DFT results

formula	symmetry	case	method	vacuum work function [eV]
AlIr4	I4/m, no. 87	(001) slab, thickness t = 9.6 Å	r2SCAN+SOC	5.28
NiInGe	F-43m, no. 216	(110) slab, thickness t = 10.4 Å	PBEsol	4.52
Sc4C2SbTe	P-6m2, no. 187	(11-20) slab, thickness t = 8.6 Å	HSE06	3.88
PdV	P4/mmm, no. 123	(110) slab, thickness t = 9.4 Å	r2SCAN	4.38
PdTi	P4/mmm, no. 123	(110) slab, thickness t = 15.8 Å	r2SCAN+rVV10	4.19
Au2Ba8P	C2/m, no. 12	(010) slab, thickness t = 9.9 Å	r2SCAN+D3(BJ)-ATM	2.18
Al2CuAg3	P4mm, no. 99	(110) slab, thickness t = 6.4 Å	LDA	4.61
Ga2Ag3Sr	C2/m, no. 12	(110) slab, thickness t = 8.2 Å	PBEsol	3.40
ZnAg6Ca2	P-3m1, no. 164	(0001) slab, thickness t = 12.1 Å	MGGAC	4.09
HfMoAs	P-62m	(10-10) surface, 18.3 Å film	r2SCAN	3.96
NbTiCN	I4_1md, no. 109	(110) slab, thickness t = 9.2 Å	HSE06	3.43
Cu2PtMn	I4/mmm, no. 139	(100) slab, thickness t = 3.7 Å	r2SCAN	4.24